The (010) surface of Li2ScBiS4 [No. 12] (3.8-Å-thick slab) was studied in SCAN (remark: doubtful: it includes the strain energy of another functional's geometry), where its surface energy σ equals 0.48 J m⁻².
The (100) surface of GeSc2Te4 [I-4m2] (8.7 Å film) was studied in SCAN (remark: doubtful: it includes the strain energy of another functional's geometry), where its surface energy σ equals 0.32 J m⁻².
Within PET-OMAD-S (machine-learned potential), the (10-11) surface of Li2ZrN2 [No. 164] (10.0-Å-thick slab) is found to have a surface energy σ of 2.27 J m⁻².
The (010) surface of HfTiGe2 [No. 38] (5.8-Å-thick slab) was studied in LDA (remark: doubtful: it includes the strain energy of another functional's geometry), where its surface energy σ equals 1.98 J m⁻².